Computed values

crystal & symmetry & case & theory & result \\
\hline
B4LaOs4(110) surface & P4_2/n, #86 & La-terminated, with B beneath and, on the other side, B-terminated, with Os beneath & r²SCAN & mean surface energy 2.26 J/m²; mean tensile surface stress averaged over directions -0.4 N/m \\
B6Co21Ga2(100) surface & Fm-3m, #225 & B-terminated, with 2 Ga beneath and, on the other side, terminated by 4 Co, with 4 Co and Co5B4 beneath & r²SCAN & mean surface energy 2.38 J/m²; mean tensile surface stress averaged over directions 1.2 N/m \\
Hf2Hg & I4/mmm & (001) surface, ending in Hf over Hf and, on the other side, ending in Hg over Hf & r²SCAN & mean surface energy 1.52 J/m²; mean tensile surface stress averaged over directions 2.2 N/m \\
C2Sc3Sn2Zr(10-11) surface & P3m1, #156 & Sn-terminated, with Sc and C beneath and, on the other side, Sc-terminated, with C beneath & r²SCAN & mean surface energy 1.47 J/m²; mean tensile surface stress averaged over directions 1.3 N/m \\
InRhY(0001) surface & P-62m, #189 & Rh2In3-terminated, with Y3Rh beneath and, on the other side, Y3Rh-terminated, with Rh2In3 beneath & r²SCAN & mean surface energy 1.37 J/m²; mean tensile surface stress averaged over directions 0.8 N/m \\
AuCaSi(011) surface & Imm2, #44 & Au-terminated, with Ca beneath and, on the other side, Ca-terminated, with Si beneath & r²SCAN & mean surface energy 0.80 J/m²; mean tensile surface stress averaged over directions 0.7 N/m \\
Ba2Ir3O9(111) surface & I23, #197 & terminated by 3 O, with Ir3O6 beneath and, on the other side, BaO3-terminated, with 3 O beneath & r²SCAN & mean surface energy 1.10 J/m²; mean tensile surface stress averaged over directions 0.1 N/m \\
Hg3SSe2(110) surface & Cc, #9 & Se-terminated, with Hg and Se beneath and, on the other side, Hg-terminated, with Se, Hg and Se beneath & r2SCAN+rVV10 & mean surface energy 0.40 J/m²; mean tensile surface stress averaged over directions 0.2 N/m \\
YZn5(10-10) surface & P6/mmm, #191 & YZn-terminated, with Zn beneath and, on the other side, Zn-terminated, with 2 Zn beneath & r²SCAN & mean surface energy 1.33 J/m²; mean tensile surface stress averaged over directions 1.0 N/m \\
AgCaPd4(111) surface & F-43m, #216 & Ag-terminated, with Pd beneath and, on the other side, terminated by 3 Pd, with Ca beneath & r²SCAN & mean surface energy 1.32 J/m²; mean tensile surface stress averaged over directions 0.7 N/m \\
Bi10Ca11(001) surface & I4/mmm, #139 & terminated by 4 Bi, with Ca and 4 Ca beneath and, on the other side, Bi-terminated, with 4 Ca beneath & r2SCAN+rVV10 & mean surface energy 0.73 J/m²; mean tensile surface stress averaged over directions 0.1 N/m \\
B2Fe2Y(001) surface & I4/mmm, #139 & Y-terminated, with B beneath and, on the other side, B-terminated, with 2 Fe beneath & r²SCAN & mean surface energy 2.10 J/m²; mean tensile surface stress averaged over directions -0.8 N/m \\
ordered In0.2Al0.8Sb(110) surface & Imm2, #44 & In-terminated, with Sb beneath and, on the other side, Sb-terminated, with Al, Sb, Al, Sb and Al beneath & r2SCAN+rVV10 & mean surface energy 0.88 J/m²; mean tensile surface stress averaged over directions 1.3 N/m \\
cuprokalininite (copper thiochromite) & - & (110) face, S-terminated, with Cr beneath and, on the other side, CuCrS2-terminated, with S beneath & r²SCAN & mean surface energy 0.99 J/m²; mean tensile surface stress averaged over directions 0.6 N/m \\
MnCo2Ga3 & P4/mmm & (001) surface, ending in Mn over Ga and, on the other side, ending in Ga over Co, Ga and Co & r²SCAN & mean surface energy 1.66 J/m²; mean tensile surface stress averaged over directions -1.0 N/m \\
Co3Ga(010) surface & Pmmn, #59 & terminated by 2 Co, with CoGa beneath and, on the other side, CoGa-terminated, with 2 Co beneath & r²SCAN & mean surface energy 2.00 J/m²; mean tensile surface stress averaged over directions 1.5 N/m \\
Ti2Pt2AlSb & I-42d & (112) surface, ending in 2 Ti over Pt and, on the other side, ending in AlSb over Pt & r²SCAN & mean surface energy 1.63 J/m²; mean tensile surface stress averaged over directions 0.3 N/m \\
CuGaHg2S4(101) surface & I-4, #82 & terminated by a half layer of S, with Hg, S and Ga beneath and, on the other side, terminated by a half layer of S, with Hg, S and Cu beneath & r²SCAN & mean surface energy 0.54 J/m²; mean tensile surface stress averaged over directions -0.1 N/m \\
SrMg11Ag & C2/m & (010) surface, ending in half a plane of Mg over 2 Mg and 2 Mg and, on the other side, ending in half a plane of Mg over SrMgAg & r²SCAN & mean surface energy 0.83 J/m²; mean tensile surface stress averaged over directions 0.5 N/m \\
DyZn5(10-10) surface & P6/mmm, #191 & Zn-terminated, with 2 Zn beneath and, on the other side, DyZn-terminated, with Zn beneath & r²SCAN & mean surface energy 1.35 J/m²; mean tensile surface stress averaged over directions 0.9 N/m \\
ordered Mg0.5Cd0.5GeP2(001) surface & I-4, #82 & terminated by a half layer of P, with CdGe beneath and, on the other side, terminated by a half layer of P, with MgGe beneath & r²SCAN & mean surface energy 0.89 J/m²; filled surface states above valence top 0.43 eV; empty surface states below conduction bottom 0.73 eV; mean tensile surface stress averaged over directions 1.3 N/m \\
GeO2 & Pna21 & (011) surface, ending in half a plane of O over O and Ge & r²SCAN & mean surface energy 0.63 J/m²; mean tensile surface stress averaged over directions 0.5 N/m \\
Mo3TaW8(001) surface & C2/m, #12 & W2Mo-terminated, with W2Mo and W2Mo beneath and, on the other side, TaW2-terminated, with W2Mo beneath & r²SCAN & mean surface energy 3.34 J/m²; mean tensile surface stress averaged over directions 4.1 N/m \\
InPd5Se(101) surface & P4/mmm, #123 & Pd-terminated, with Pd and Pd beneath and, on the other side, Pd-terminated, with Pd and InSe beneath & r²SCAN & mean surface energy 1.14 J/m²; mean tensile surface stress averaged over directions 0.1 N/m \\
Al5Ru6W(021) surface & Cmmm, #65 & Ru-terminated, with Al, Ru, Al, Ru, Al, Ru and W beneath and, on the other side, Al-terminated, with Ru, Al, Ru and W beneath & r²SCAN & mean surface energy 2.99 J/m²; mean tensile surface stress averaged over directions 2.1 N/m \\
Ca9O2Sn3(10-10) surface & P-3m1, #164 & terminated by 2 Ca, with CaSnO, 2 Ca and CaSnO beneath and, on the other side, CaSn-terminated, with 2 Ca beneath & r²SCAN & mean surface energy 0.92 J/m²; mean tensile surface stress averaged over directions 0.5 N/m \\
molybdenum mononitride(10-11) surface & P6_3/mmc, #194 & Mo-terminated, with Mo and N beneath and, on the other side, Mo-terminated, with N, N, Mo and N beneath & r²SCAN & mean surface energy 2.16 J/m²; mean tensile surface stress averaged over directions 4.6 N/m \\
ordered Cd0.5Zn0.5Te(30-1) surface & Cm, #8 & CdZnTe2-terminated, with CdZnTe2 beneath & r2SCAN+rVV10 & mean surface energy 0.41 J/m²; mean tensile surface stress averaged over directions 0.3 N/m \\
ErFe4Al8 & I4/mmm & (110) surface, ending in 2 Fe over 2 Al and, on the other side, ending in 2 Al over 2 Al and ErFe2 & r²SCAN & mean surface energy 2.00 J/m²; mean tensile surface stress averaged over directions 0.9 N/m \\
Ba3IrMn2O9(10-14) surface & R-3m, #166 & terminated by a half layer of O, with Mn2O2 beneath and, on the other side, terminated by a half layer of O, with Ba beneath & r²SCAN & mean surface energy 0.94 J/m²; mean tensile surface stress averaged over directions 0.8 N/m \\
Ge2Pt2Y(001) surface & P4/nmm, #129 & Pt-terminated, with 2 Ge beneath and, on the other side, Y-terminated, with Ge beneath & r²SCAN & mean surface energy 1.55 J/m²; mean tensile surface stress averaged over directions 0.7 N/m \\
SrZn5(100) surface & Pnma, #62 & Zn-terminated, with Zn beneath and, on the other side, Sr-terminated, with 2 Zn beneath & r²SCAN & mean surface energy 0.89 J/m²; mean tensile surface stress averaged over directions 0.8 N/m \\